Calculated properties

Calculations on rhombohedral SSbSc₂ (space group R3̄m) with DFT (r2SCAN) yield a shear modulus of 53.1 GPa, a Young's modulus of 131 GPa, a Poisson's ratio (μ) of 0.24, a crystal density of 4.75 g cm⁻³, a bulk modulus of 83.4 GPa and a universal elastic anisotropy index of 0.64.